Calculated properties

HCN(ads) → CH(ads) + N(ads) on Si-terminated tetragonal WSi2(112); rev-vdW-DF2 (remark: not checked against measurements; the surface itself rearranges); surface reaction energy ΔE, each adsorbate in its own cell -0.98 eV